First-principles data

Q: What does DFT (PBEsol) give for InGa₃N₄ (space group Cm)?
A: The shear modulus (VRH average) is 86.99 GPa, the isotropic Young's modulus in the Voigt–Reuss–Hill (VRH) scheme is 223.1 GPa, the Poisson's ratio (Hill) is 0.282, the Vickers hardness (empirical model) is 13.14 GPa and the longitudinal wave speed c_L in a polycrystal is 6.697 km/s.